Simulation summary

ordered Hf0.5Ti0.5SSe, ultrathin sheet by MS2 (remark: doubtful) => workfunction 5.54 eV
GaInO3 [R3] by PBEsol => effective mass of electrons 0.19 m₀